Computed values

* HfSbS (No. 12): r²SCAN L* 72, a* value 1, CIE 1976 b* coordinate 6, C* value in CIELAB color space 6
* Cu11P3 (Amm2): r²SCAN reflectivity (450 nm) 54 %, reflectivity (550 nm) 55 %, reflectivity (633 nm) 57 %, reflectivity (650 nm) 58 %
* NaTlF₄ (No. 152): r²SCAN number of electrons in occupied 6s states per Tl atom 0.6, thallium 6s band centre (filled states only, valence band top at zero) -4.45 eV, number of electrons in occupied 6p states per Tl atom 0.5, thallium 6p band centre (filled states only, valence band top at zero) -2.42 eV, number of electrons in occupied 2p states per F atom 5.6, fluorine 2p band centre (filled states only, valence band top at zero) -1.31 eV
* Ho₇FeI₁₂ (No. 148): r²SCAN+rVV10 effective mass of holes in the a–b plane 2.0 mₑ, hole effective mass along the c axis 1.5 mₑ